Computed values

* PbC$_{3}$ (P-4m2, #115): TPSS density of states within about 0.2 eV of the Fermi level 0.341 states/eV per atom, mean Fermi velocity 6.992 10⁵ m/s
* MnAg2Sn (Fm-3m), on the lattice of MnRh2Sn: revPBE+SOC density of states within about 0.2 eV of the Fermi level 0.367 states/eV per atom, mean Fermi velocity 6.492 10⁵ m/s, largest spin moment on one atom 3.683 μB
* Mg3ZnTe4 (Pm-3m): GGA-PBE (remark: doubtful) density of states within about 0.2 eV of the Fermi level 0.203 states/eV per atom
* Zr$_{2}$VN$_{3}$ (P-6m2, #187): DFT-LDA density of states within about 0.2 eV of the Fermi level 0.578 states/eV per atom
* Au$_{8}$S (F-43m, #216), 6 GPa: GGA-PBEsol density of states within about 0.2 eV of the Fermi level 0.135 states/eV per atom
* ZrTaC$_{2}$ (P4/mmm, #123), biaxially strained by +1.6% in the (001) plane: GGA-PBE density of states within about 0.2 eV of the Fermi level 0.291 states/eV per atom, mean Fermi velocity 7.441 10⁵ m/s, energy relative to the unstrained cell 11.35 meV/atom, mean in-plane stress, positive in tension 9.412 GPa
* NbCrC (P3m1, #156), fixed NbVC cell: GGA-PBEsol density of states within about 0.2 eV of the Fermi level 0.537 states/eV per atom, mean Fermi velocity 3.570 10⁵ m/s
* HfMoN$_{2}$ (P4/mmm, #123), fixed TiMoN$_{2}$ cell: GGA-PBEsol density of states within about 0.2 eV of the Fermi level 0.530 states/eV per atom, mean Fermi velocity 5.994 10⁵ m/s
* Bi$_{2}$CSe (Cm, #8), fixed Bi$_{2}$CTe cell: GGA-PBE density of states within about 0.2 eV of the Fermi level 0.156 states/eV per atom, mean Fermi velocity 3.609 10⁵ m/s
* AsNbSe$_{2}$Te$_{2}$ (P-6m2, #187): PBE+D3(BJ) density of states within about 0.2 eV of the Fermi level 0.707 states/eV per atom
* MgLaTl (P-62m), +0.8% uniaxial strain along [11-20]: GGA-PBEsol (remark: doubtful) density of states within about 0.2 eV of the Fermi level 0.268 states/eV per atom
* SnSSe (R3m, #160): PBE+D3(BJ) density of states within about 0.2 eV of the Fermi level 0.255 states/eV per atom, mean Fermi velocity 4.342 10⁵ m/s